Q: What does Boltzmann equation in r²SCAN+rVV10 give for ordered Mg$_{0.5}$Hg$_{0.5}$S [P$\bar{4}$m2]?
A: The proportion of κ$_{L}$ due to wave-like phonon tunnelling at 300 K (Boltzmann equation, r2SCAN) is 4.69 %, the κ$_{ph}$ anisotropy ratio (max/min, 300 K, r2SCAN-BTE) is 2.34, the lattice thermal conductivity along the least conductive direction at 300 K (BTE, r2SCAN) is 1.18 W m-1 K-1, the average relative linewidth ⟨Γ/ω⟩ at 300 K from the r2SCAN phonon Boltzmann equation is 4.27 % and the r²SCAN+rVV10 κ$_{l}$,avg at T = 300 K is 2.24 W m-1 K-1.

Q: What does r2SCAN meta-GGA give for α-gallium oxide hydroxide?
A: The phonon thermal conductivity κ$_{ph}$ in the direction where it is highest, from the Boltzmann equation with r2SCAN at 300 K is 17.52 W m-1 K-1 and the r2SCAN isotope effect P = (κ$_{pure}$ − κ$_{nat}$)/κ$_{nat}$ on the lattice thermal conductivity at 300 K is 0.78 %.

Q: What does r2SCAN meta-GGA give for the (1 1 0) Mg$_{3}$MnRh$_{4}$ surface [Im$\bar{3}$m]?
A: The surface energy σ is 1.79 J/m2.

Q: What does r2SCAN meta-GGA give for Mn4Co3Ni3Si2 [P-6m2]?
A: The net magnetic moment μ is 1.75 μB per atom.

Task: estimate the r2SCAN meta-GGA result for ordered Ta$_{0.5}$Nb$_{0.5}$B [Amm2].
Answer: net magnetic moment μ 0.00 μB per atom

Task: estimate the r2SCAN meta-GGA result for Hf2O [Pnnm].
Answer: intrinsic (phonon-limited) resistivity along the easy transport direction at 300 K 20.70 μΩ cm

Q: What does r2SCAN meta-GGA give for MgBeS2 [Pna21] (temperature: 300, grain: 20)?
A: The phonon thermal conductivity κ$_{ph}$ in the direction where it is highest, from the Boltzmann equation with r2SCAN at 300 K is 20.09 W m-1 K-1, the direction-averaged phonon thermal conductivity of the isotopically pure crystal at 300 K from the Boltzmann transport equation with r2SCAN is 19.34 W m-1 K-1, the 4-phonon to total scattering rate ratio for heat-carrying modes (phonon BTE, r2SCAN, 300 K) is 5.8 %, the Λ at κ$_{cum}$/κ$_{L}$ = 0.5 (r2SCAN phonon BTE, 300 K) is 109.0 nm, the κ$_{ph}$,a (300 K, r2SCAN BTE) is 18.23 W m-1 K-1 and the κ$_{lat}$,b (300 K, BTE, r2SCAN) is 20.09 W m-1 K-1.

Q: What does r2SCAN meta-GGA give for SrMg2Zn4 [Immm]?
A: The formation energy per atom is -0.11 eV/atom.

Q: What does PBE0 give for cubic strontium zirconium trioxide (remark: without LO-TO splitting)?
A: The highest Γ-point phonon frequency is 565 1/cm.

Q: What does r2SCAN meta-GGA give for MgPt5Si [P4/mmm]?
A: The crystallographic density D$_{x}$ is 15.88 g/cm3, the energy relative to competing phases is 11 meV per atom, the atomisation energy per atom is 5.65 eV/atom and the DOS at the Fermi level is 0.60 per eV per atom.

Q: What does r²SCAN+rVV10 give for GeSe$_{2}$ (germanium(IV) selenide) [C2/c]?
A: The phonon thermal conductivity κ$_{ph}$ in the direction where it is highest, from the Boltzmann equation with r2SCAN at 300 K is 11.65 W m-1 K-1.

Task: estimate the DD-r²SCANH with spin-orbit coupling result for K$_{2}$Te (dipotassium telluride) [Fm$\bar{3}$m].
Answer: DD-r2SCANH minimum direct gap minus fundamental gap 0.06 eV

Task: estimate the the Boltzmann equation for a metal (on r²SCAN's electron-phonon coupling, with PBEsol's spin-orbit correction) result for Zr$_{2}$CBi [P6$_{3}$/mmc].
Answer: conduction-electron mean free path at 300 K calculated with r2SCAN plus any correction for spin-orbit interaction 5.8 nm, phonon contribution to the electrical resistivity at 300 K 23.27 μΩ cm, r2SCAN resistivity of a square wire of width 8 nm at 300 K, including any spin-orbit correction 26.2 μΩ cm, Drude relaxation time at 300 K (r2SCAN, with any spin-orbit correction) 7.6 fs, ρ$_{max}$/ρ$_{min}$ over directions (r2SCAN, SOC-corrected where applicable) 3.37 and minimum over directions of the phonon-limited resistivity ρ at 300 K (r2SCAN, with SOC correction if any) 17.82 μΩ cm

Task: estimate the HSE06 hybrid DFT result for Ca2LaRuO6 [P21] (temperature: 300) (remark: without scattering by spins).
Answer: lattice thermal conductivity along the most conductive direction at 300 K from the Boltzmann transport equation with HSE06 2.10 W m-1 K-1, average lattice thermal conductivity without isotope scattering at 300 K from the Boltzmann transport equation using HSE06 2.02 W m-1 K-1, κ$_{lat}$ (a axis, 300 K, HSE06 BTE) 2.10 W m-1 K-1, b-axis lattice thermal conductivity at 300 K (HSE06, phonon BTE) 2.10 W m-1 K-1 and component of the lattice thermal conductivity tensor along c at 300 K (DFT-HSE06, BTE) 1.95 W m-1 K-1

Q: What does r²SCAN+rVV10 give for the (1 0 1) chalcopyrite BeSiP$_{2}$ surface?
A: The surface energy σ is 1.44 J/m2.

Task: estimate the strained cells' levels (r²SCAN, without spin-orbit coupling) result for chalcopyrite zinc silicon diarsenide.
Answer: electron DP constant 2.7 eV